Calculated properties

Crystal & Case & Functional & Remark & Result \\
\hline
clean silicon (100) surface with p(2×2) dimer buckling & band of the rock of CH3 bonded to C (mixed with the C-C stretch of CH3 bonded to C; rock of CH3 bonded to N; the 4th highest in wavenumber of 4 such; 2 modes per cell) at the reacting site after the step Hf(NEtMe)4 → Hf(NEtMe)3* + NEtMe*, 1.2 nm² surface cell & r2SCAN+rVV10 & the product may have lower forms & harmonic wavenumber (intensity-weighted mean) 901 cm-1; harmonic wavenumber with D in place of H 746 cm-1 \\
α-quartz SiO$_{2}$ & boron–fluorine defect pair (B$_{Si}$–F$_{i}$), charge -1, C1 symmetry, local vibrational mode: the highest of 4, mainly a stretch of O-B & RPBE at r2SCAN's lattice & its lab check passed, but had no case like this & harmonic wavenumber 1333 cm-1 \\